First-principles data

Compound, Space group, Theory, Result
Lu4IrAuAg2, R-3m, DFT-PBEsol, N(E) within ~0.2 eV of EF 0.562 states/eV per atom
In4P2AsN, R3m, GFN1-xTB (tight binding), minimum optical phonon frequency ω_min at the Γ point (imaginary modes negative) 20.23 cm-1